crystal; space group; case; measured; method; remark; result
Pd7Ag6(01-12) slab; #166; -; -; r²SCAN; -; work function Φ 4.7 eV
Tc3Mn4Ga2; #2; -; -; r²SCAN; -; lowest E_f (antisite pair) 0.01 eV
MnV2O5; Cmcm; -; -; r2SCAN+U+rVV10; -; "density ρ 4.33 g/cm3; signed distance to the hull of all other phases (positive above) 27 meV atom⁻¹"
pyrite-type MgSe2(100) slab; -; sites: 1; -; the study of adsorption in the RPA (on RPBE's orbitals and r2SCAN's structures); -; adsorption energy of CO in the random phase approximation -0.33 eV
SiTeS; #12; -; -; r2SCAN+rVV10; -; formation energy from the elements -0.4 eV atom⁻¹
KV3O7; #59; -; -; r2SCAN+U; -; "largest atom-resolved magnetic moment 0.67 μ_B; volume magnetization μ_0M 0.00 T; energy by which FM order is favored over the best competing order -1 meV per magnetic atom"
ZrMoSi; Pnma; (001) surface; -; r²SCAN; -; work function Φ 4.1 eV
La3SbSe2; #71; -; -; r²SCAN; -; "shear modulus μ 35 GPa; E-modulus 89 GPa"
PrCu2Ge2; #139; -; -; r²SCAN; -; average vacancy-set energy 1.53 eV
In6MoO12; #148; Se_i; -; the study of a defect (r2SCAN, against HSE06's band edges, with one trapped carrier's self-interaction removed); -; "defect formation energy (DFE) with E_F at the center of the band gap, under defect-favoring growth conditions 0.82 eV; midgap interstitial formation energy E_form relative to the elemental phase 0.82 eV"
NdAsO4; #88; start: r²SCAN; -; GW (G0W0 from r2SCAN); 4f levels left out; calculated bandgap 7.1 eV
CuP2; #14; -; density 4.2 g/cm³; r2SCAN+rVV10; -; "density ρ 4.39 g/cm3; signed distance to the hull of all other phases (positive above) -27 meV atom⁻¹; E_coh 3.91 eV atom⁻¹"
Zr2MnFe3(01-15) slab; #166; -; -; r²SCAN; -; work function Φ 3.9 eV
anhydrous carnotite (KUVO6); -; -; -; r²SCAN; -; compression modulus 36 GPa
η-W3Fe3C; -; -; -; r²SCAN; -; formation energy from the elements 0.0 eV atom⁻¹
LiYbSb; Pnma; -; -; r2SCAN+rVV10; -; magnetic moment per atom 0.0 μB per atom